Simulation summary

r²SCAN predicts that a Hg2ZnO3(100) slab (space group Cmc21, No. 36) (10.5 Å film) has an electron affinity (EA) of 4.71 eV.
DFT-LDA gives a Sr2HfTe4(010) slab (space group Pbam, No. 55) (6.6 Å film) an electron affinity (EA) of 3.96 eV.
r2SCAN+D3(BJ) predicts that a MgZnSi2O6(001) slab (space group C2/c, No. 15) (7.4 Å film) has an electron affinity (EA) of 3.28 eV.
HSEsol predicts that a Cs2In2As2O(010) slab (space group C2/m, No. 12) (8.7 Å film) has an electron affinity (EA) of 2.69 eV.
HSE predicts that an YAgSe2(001) slab (space group P-421m, No. 113) (4.3 Å film) has an electron affinity (EA) of 3.24 eV.
HSE06+D3(BJ) gives a freestanding sheet of Pt2STe3 (space group C2/m, No. 12) (1 layer) an electron affinity (EA) of 4.18 eV.
HSE gives a SrCaTi2O6(100) slab (space group I-42m, No. 121) (10.8 Å film) an electron affinity (EA) of 3.16 eV.
GGA-PBEsol predicts that the (100) surface of MgCd2S2Se (space group Imm2) (10.4 Å film) has an electron affinity (EA) of 4.19 eV.
r2SCAN+rVV10 gives the (010) surface of Pb4SnSe2Te3 (space group Imm2) (6.3 Å film) an electron affinity (EA) of 3.16 eV.
r2SCAN+rVV10 predicts that a sheet of ZrTeS4 (space group P2/m) (2 layers) has an electron affinity (EA) of 4.84 eV.
HSE gives the (100) surface of MgCdS2 (space group P-4m2) (14.2 Å film) an electron affinity (EA) of 3.60 eV.
r2SCAN+D3(BJ) predicts that an Ag2GeS2Te(010) slab (space group Imm2, No. 44) (17.8 Å film) has an electron affinity (EA) of 4.64 eV.